At the PBEsol level, tetragonal Ba2Ag3Se2S2 (space group I4/mmm) shows an average DOS within approximately ±0.2 eV of the Fermi level of 0.229 states/eV per atom.

At the vdW-DF3-opt2 level, Au2CdZn (space group P4/mmm) (started as Cmmm) shows an average DOS within approximately ±0.2 eV of the Fermi level of 0.235 states/eV per atom.

At the HSE06 level, monoclinic AuSnSb (space group C2) shows an average DOS within approximately ±0.2 eV of the Fermi level of 0.034 states/eV per atom.

According to optB88-vdW, tetragonal CaIrAl4Si2 (space group P4/mmm) (sheared by +3.6% between the [100] and [001] axes) has an average DOS within approximately ±0.2 eV of the Fermi level of 0.205 states/eV per atom, an E(ε) − E(0) of 3.776 meV atom⁻¹ and a shear stress of 1.813 GPa.

According to LDA, tetragonal Ag6CdAl (space group P4/mmm) has an average DOS within approximately ±0.2 eV of the Fermi level of 0.297 states/eV per atom.

At the PBEsol level, tetragonal HfPd (space group P4/nmm) (under biaxial strain of -3% in the (110) plane) shows an average DOS within approximately ±0.2 eV of the Fermi level of 0.774 states/eV per atom, an average Fermi velocity of 3.156 10⁵ m/s, an E(ε) − E(0) of 34.47 meV atom⁻¹ and an average in-plane stress (σxx + σyy)/2 (tensile > 0) of -10.62 GPa.

According to r2SCAN, orthorhombic Nb2PtPd3 (space group Pmm2) (+1.5% biaxial strain in (100), no Poisson relaxation) has an average DOS within approximately ±0.2 eV of the Fermi level of 0.611 states/eV per atom, an E(ε) − E(0) of 10.93 meV atom⁻¹ and an average in-plane stress (σxx + σyy)/2 (tensile > 0) of 7.317 GPa.

According to SG4, orthorhombic AgAu4PdSn2 (space group Pmm2) has an average DOS within approximately ±0.2 eV of the Fermi level of 0.317 states/eV per atom.